Computed values

| Formula | Symmetry | System | Method | Result |
|---|---|---|---|---|
| W2Ru3Al3 | P-6m2 | - | PET-OMat-S (machine-learned potential) | lowest optical phonon at the zone centre (negative if imaginary) 69.12 cm⁻¹ |
| Rb2SeBr4 | I4/mmm | - | GGA-PBEsol | lowest optical phonon at the zone centre (negative if imaginary) 25.92 cm⁻¹; mean electronic relative permittivity 3.454; long-wavelength refractive index (mean over directions) 1.859; birefringence (extraordinary less ordinary index) -0.398 |
| Zr6ScGa2O3 | C2/m | - | MACE-MPA-0 (machine-learned potential) | lowest optical phonon at the zone centre (negative if imaginary) 76.72 cm⁻¹ |
| Rh4Pt | I4/m | in the unit cell of Rh4Ni | GGA-PBEsol | lowest optical phonon at the zone centre (negative if imaginary) 179.2 cm⁻¹ |
| Mo2Al | I4/mcm | - | GGA-PBEsol | lowest optical phonon at the zone centre (negative if imaginary) 120.7 cm⁻¹; resistivity from phonons at 300 K (in the basal plane) 84.83 μΩ cm; resistivity from phonons at 300 K (along c) 31.76 μΩ cm; electron-phonon coupling constant λ 0.738; electrons' mean free path at 300 K 2.245 nm |
| Cd4SnTe5 | Immm | - | DFT-LDA | lowest optical phonon at the zone centre (negative if imaginary) 40.35 cm⁻¹ |
| YZrBi | P4/nmm | - | optB88-vdW | lowest optical phonon at the zone centre (negative if imaginary) 60.32 cm⁻¹ |
| ordered ZrPtGe0.5Sn0.5 | R3m | - | PET-MAD-S 1.6 (machine-learned potential) | lowest optical phonon at the zone centre (negative if imaginary) 71.80 cm⁻¹ |